## gas-phase ligand exchange via proton transfer TiCl4 + CH3CH(CH3)OH → Ti(CH3CH(CH3)O)Cl3 + HCl
ωB97X-D3(BJ) results
length of the newly formed Ti–O bond in the first product: 1.71 Å
Mayer bond order of the first product's new titanium–oxygen bond: 1.20
net atomic charge of Ti in the first product by Hirshfeld partitioning: 0.47 e
r_H–Cl (new bond in product 2): 1.28 Å
Mayer's bond order for the new hydrogen-chlorine bond in the second-listed product: 0.99

## gaseous Ti(OtBu)⁻, triplet, anion of: (tert-butoxo)titanium
ωB97X-D3(BJ) results
r(Ti-O): 1.902 Å